Simulation summary

| Compound | Symmetry | Functional | Result |
|---|---|---|---|
| PdK₂H₄ | No. 139 | r2SCAN+rVV10 | ρ_calc 2.49 g/cc; energy above the lowest-energy combination of other phases -27 meV per atom; crystal binding energy relative to isolated atoms 2.58 eV per atom |
| Sn₃Ni₁₂Te₂ | No. 12 | r²SCAN | ρ_calc 9.25 g/cc; energy above the lowest-energy combination of other phases 15 meV per atom; crystal binding energy relative to isolated atoms 4.27 eV per atom; electronic density of states at the Fermi level N(EF) 0.35 per eV per atom |
| Cs2RbBiF6 | P21/c | r²SCAN | ρ_calc 4.81 g/cc; energy above the lowest-energy combination of other phases -5 meV per atom; crystal binding energy relative to isolated atoms 3.81 eV per atom |
| Ni6CdSb | P4/mmm | r²SCAN | ρ_calc 9.70 g/cc; crystal binding energy relative to isolated atoms 3.93 eV per atom; electronic density of states at the Fermi level N(EF) 0.464 per eV per atom |